Simulation summary

crystal & theory & remark & formation energy (against H2O(g), CH4(g), HF(g) and H2(g)) [eV] \\
\hline
adsorbed CF$_{2}$C(O)O on Ir(100) & optB88-vdW//rev-vdW-DF2 & the same calculation in rev-vdW-DF2 missed its lab check & 3.47 \\